First-principles data

| Compound | Space group | Method | Local spin moment on V [μ_B] |
|---|---|---|---|
| VAu2 | Cmcm, no. 63 | RPBE | 2.09 |